First-principles data

With r2SCAN on r2SCAN+rVV10 geometries, we obtain for an N atom (bonded to C and W, and to Mo of the surface; one of 2 alike) of intact adsorbed W(NtBu)2(NMe2)2 on bare Mo(110) (coverage 0.65 per nm²) (remark: partly dissociated, with a bond stretched by over 18%; at best metastable, as a reacted form is lower) a N Bader charge (ground state) of -1.22 e, a final-state partial charge on N from Bader analysis, including the charge of the core hole of -1.19 e and an increase in the adsorbate's Bader electron population with the core hole (an overestimate of the charge transfer) of 0.83.
Calculations on an N atom (bonded to 3 H, and to Hf of the surface; donating an H bond to O) of intact adsorbed NH3 on bare monoclinic-phase HfO2 (001) substrate (adsorption density 0.95 nm⁻²) with r2SCAN on r2SCAN+rVV10 geometries (remark: the surface is metastable, as it has a lower form) yield a N Bader charge (ground state) of -1.34 e, a final-state partial charge on N from Bader analysis, including the charge of the core hole of -1.41 e and an increase in the adsorbate's Bader electron population with the core hole (an overestimate of the charge transfer) of 0.20.
With r²SCAN, we obtain for the O–N complex (ON–NB) in hexagonal BN (+1 charge state, lattice parameters fixed at experimental values) a Bader charge of one N atom 1.1 Å from the defect center of 0.05 e, an average net Bader charge of 2 boron atoms at a distance of 1.9 Å from the defect centre of 2.27 e, an average net Bader charge of 2 nitrogen atoms at a distance of 2.0 Å from the defect centre of -1.22 e, an average net Bader charge of 2 nitrogen atoms at a distance of 2.5 Å from the defect centre of -2.20 e, a Bader charge of one B atom 2.5 Å from the defect center of 2.21 e and a Bader charge of one B atom 2.6 Å from the defect center of 2.21 e.
With r2SCAN on r2SCAN+rVV10 geometries, we obtain for an N atom (bonded to 3 H, and to Zr of the surface; donating an H bond to O) of intact adsorbed NH3 on bare monoclinic-phase ZrO2 (-111) substrate (adsorption density 0.75 nm⁻²) a N Bader charge (ground state) of -1.28 e, a final-state partial charge on N from Bader analysis, including the charge of the core hole of -1.33 e and an increase in the adsorbate's Bader electron population with the core hole (an overestimate of the charge transfer) of 0.17.
With r²SCAN, we obtain for the Hf–Ca complex (HfAl–CaAl) in AlN (aluminum nitride) (charge 0, atom: N with 2 Al at 1.85 Å, 1 Hf at 1.98 Å and 1 Ca at 2.23 Å, 2.0 Å from the defect) a net Bader charge on N in the ground state of -2.05 e and a Bader charge difference Δq of N (defective minus pristine crystal) of 0.35 e.
With r2SCAN on r2SCAN+rVV10 geometries, we obtain for a surface N atom (bonded to 3 Ga, and to Mo of the adsorbate; 0.1 Å above the adsorbate-free surface's top heavy atom) beside intact adsorbed MoF6 on bare, unpassivated (10-10) GaN (adsorption density 1.01 nm⁻²) a N Bader charge (ground state) of -1.39 e.
With r2SCAN on r2SCAN+rVV10 geometries, we obtain for an N atom (in C8H20N2Si; bonded to 2 C and Si, and to Ru of the surface) of reacted SiH2(NEt2)2 (split into C8H20N2Si (on O and Ru) and 2 × H (on Ru)) on Ru(0001) with a quarter monolayer of atomic oxygen adsorbed at hcp hollows in a (2×2) arrangement (adsorption density 0.57 nm⁻²) (remark: other products may be lower) a N Bader charge (ground state) of -1.40 e, a final-state partial charge on N from Bader analysis, including the charge of the core hole of -1.29 e and an increase in the adsorbate's Bader electron population with the core hole (an overestimate of the charge transfer) of 0.56.
Calculations on interstitial N (N_i) in VSi2 (vanadium silicide) [P6222] (N at its preferred site, with 2 Si and 3 V in its coordination shell) with r²SCAN yield a q_Bader(N) of -2.12 e and a N Bader volume of 10.5 Å^3.
With r2SCAN on r2SCAN+rVV10 geometries, we obtain for an N atom (in C2H5N; bonded to 2 C, and to 2 Rh of the surface) of the adsorbed product of the step NMe2* → MeN=CH2* + H* (earlier: NMe2 is adsorbed alone) on clean (111) surface of rhodium (adsorption density 1.01 nm⁻²) (remark: the product may have lower forms) a N Bader charge (ground state) of -1.06 e, a final-state partial charge on N from Bader analysis, including the charge of the core hole of -1.11 e and an increase in the adsorbate's Bader electron population with the core hole (an overestimate of the charge transfer) of 0.85.
With r2SCAN on r2SCAN+rVV10 geometries, we obtain for an N atom (in C6H18N3Ti; bonded to 2 C and Ti, and to Ni of the surface) of the adsorbed product of the step Ti(NMe2)4 → Ti(NMe2)3* + NMe2* on bare Ni(111) (coverage 1.20 per nm²) (remark: the product may have lower forms) a N Bader charge (ground state) of -1.21 e, a final-state partial charge on N from Bader analysis, including the charge of the core hole of -1.19 e and an increase in the adsorbate's Bader electron population with the core hole (an overestimate of the charge transfer) of 0.67.
With r2SCAN on r2SCAN+rVV10 geometries, we obtain for an N atom (in C7H12HfNO; bonded to 2 C and Hf, and to La of the surface) of the adsorbed product of the step O-Hf(C5H5)(NMe2)2* + H2O → O-Hf(C5H5)(NMe2)(OH)* + HNMe2 (earlier: HfCp(NMe2)3 binds at O-H and loses NMe2 as HNMe2) on hydroxylated hexagonal La2O3(0001) surface at a coverage of 10.0 OH nm⁻² (adsorption density 0.83 nm⁻²) (remark: one of several forms of this termination; the surface is metastable, as it has a lower form; the product may have lower forms; a little less sure, as it converged slowly) a final-state partial charge on N from Bader analysis, including the charge of the core hole of -1.20 e and an increase in the adsorbate's Bader electron population with the core hole (an overestimate of the charge transfer) of 0.19.
With r²SCAN, we obtain for interstitial Rh (Rh_i) in beta-Si3N4 (defect charge of -3) (remark: metastable, as the same atoms form a lower defect) an average net Bader charge of 2 nitrogen atoms at a distance of 2.9 Å from the defect centre of -2.29 e, a Bader charge of one Si atom 3.2 Å from the defect center of 3.07 e, an average net Bader charge of 2 nitrogen atoms at a distance of 3.2 Å from the defect centre of -2.32 e, a Bader charge of one Si atom 3.3 Å from the defect center of 3.07 e, a Bader charge of one N atom 4.1 Å from the defect center of -2.28 e and a Bader charge of one N atom 5.1 Å from the defect center of -2.31 e.
With r2SCAN on r2SCAN+rVV10 geometries, we obtain for an N atom (in C8H24N4Zr; bonded to 2 C and Zr, and to Si of the surface; one of 2 alike) of reacted Zr(NMe2)4 (split into C4H12F2N2Zr (with F2 from the slab, with no bond to the surface) and 2 × C2H6N (on Si)) on Si(100)-(2×1), with one F on each dimer atom (coverage 0.85 per nm²) (remark: other products may be lower) a N Bader charge (ground state) of -1.52 e, a final-state partial charge on N from Bader analysis, including the charge of the core hole of -1.33 e, an increase in the adsorbate's Bader electron population with the core hole (an overestimate of the charge transfer) of 0.23 and a spread of initial-state N 1s binding-energy shifts over like sites (maximum minus minimum) of 0.13 eV.
With r2SCAN on r2SCAN+rVV10 geometries, we obtain for an N atom (bonded to 2 C and Si, and to Zn of the surface) of intact adsorbed SiMe2(NMe2)2 on fluorinated hexagonal (wurtzite) ZnO(10-10) with a surface F density of 11.9 nm⁻² (adsorption density 0.75 nm⁻²) (remark: the surface is metastable, as it has a lower form; a bond of the surface opens) a N Bader charge (ground state) of -1.49 e, a final-state partial charge on N from Bader analysis, including the charge of the core hole of -1.31 e and an increase in the adsorbate's Bader electron population with the core hole (an overestimate of the charge transfer) of 0.14.
Calculations on a surface N atom (bonded to 4 Ta, and to B of the adsorbate; 0.2 Å above the adsorbate-free surface's top heavy atom) beside intact adsorbed BCl3 on distorted form of the adsorbate-free c-TaN(100) surface (adsorption density 0.65 nm⁻²) with r2SCAN on r2SCAN+rVV10 geometries (remark: the thin slab distorts; the surface is metastable, as it has a lower form; a bond of the surface opens) yield a N Bader charge (ground state) of -1.89 e and a final-state partial charge on N from Bader analysis, including the charge of the core hole of -1.56 e.
With r2SCAN on r2SCAN+rVV10 geometries, we obtain for an N atom (bonded to 2 H and C, and to Al of the surface) of intact adsorbed MeNH2 on bare α-Al2O3(0001) (coverage 0.73 per nm²) a N Bader charge (ground state) of -1.32 e, a final-state partial charge on N from Bader analysis, including the charge of the core hole of -1.29 e and an increase in the adsorbate's Bader electron population with the core hole (an overestimate of the charge transfer) of 0.11.
Calculations on an N atom (in C8H24N4Ta; bonded to 2 C and Ta; N-C 1.45 to 1.46 Å, N-Ta 1.97 Å) of reacted Ta(NMe2)5 (split into C8H24N4Ta (on Ge) and C2H6N (on Ge)) on pristine p(2×2)-reconstructed Ge(100) with buckled dimers (adsorption density 0.78 nm⁻²) with r2SCAN on r2SCAN+rVV10 geometries (remark: other products may be lower) yield a N Bader charge (ground state) of -1.27 e, a final-state partial charge on N from Bader analysis, including the charge of the core hole of -1.19 e and an increase in the adsorbate's Bader electron population with the core hole (an overestimate of the charge transfer) of 0.28.
With r2SCAN on r2SCAN+rVV10 geometries, we obtain for an N atom (in C4H12HfN2; bonded to 2 C and Hf) of the adsorbed product of the step Hf(NMe2)3* → Hf(NMe2)2* + NMe2* (earlier: Hf(NMe2)4 dissociates at its bond to NMe2) on bare, unpassivated (100) TiN (adsorption density 0.86 nm⁻²) (remark: the program warned about the relaxation's electronic state; the product may have lower forms) a N Bader charge (ground state) of -1.30 e.
With r²SCAN, we obtain for an N atom (bonded to 4 Ti at 2.04 to 2.20 Å and 1 Hf at 2.30 Å; 2.1 Å from the defect's centre; in the electrode's outer plane against the amorphous HfO2) at a Ti vacancy (in the electrode's outer plane against the amorphous HfO2) in a stack of amorphous HfO2/amorphous SiO2 stack sandwiched between TiN(001) electrodes with 1.7 additional oxygen atoms/nm² (remark: one small model of the interface; the stack has a lower, rebuilt form) a N Bader charge (ground state) of -1.72 e.
Calculations on an N atom (in CH5InN; bonded to 2 H and In; accepting an H bond from O) of the adsorbed product of the step O-InMe2* + NH3 → O-InMe(NH2)* + CH4 (earlier: InMe3 binds at O-H and loses Me as CH4) on hydroxylated α-cristobalite SiO2(101) (single silanols, 4.9 OH/nm²) (adsorption density 0.61 nm⁻²) with r2SCAN on r2SCAN+rVV10 geometries (remark: the product may have lower forms) yield a N Bader charge (ground state) of -1.32 e, a final-state partial charge on N from Bader analysis, including the charge of the core hole of -1.24 e and an increase in the adsorbate's Bader electron population with the core hole (an overestimate of the charge transfer) of 0.19.
Calculations on the N–Hf complex (NO–HfY) in cubic Y2O3 (charge 0, on the Y site with 6 O at 2.25 to 2.33 Å, atom: N with 1 Hf at 2.03 Å and 3 Y at 2.27 to 2.35 Å, part of the defect) with r²SCAN yield a net Bader charge on N in the ground state of -1.82 e.